DFT results

compound & space group & case & functional & surface energy [J/m²] \\
\hline
Sc2Mg3Pb3 & P63/mcm & (10-10) surface & r²SCAN & 0.77 \\
Mg$_2$MnN$_2$ & Immm & (103) face & r2SCAN+rVV10 & 1.32 \\
NaSiSe$_2$ & P$\bar{1}$ & (001) face & r2SCAN+rVV10 & 0.30 \\
Mg$_2$SeS & P$\bar{6}$m2 & (20$\bar{2}$3) face & r2SCAN+rVV10 & 0.85 \\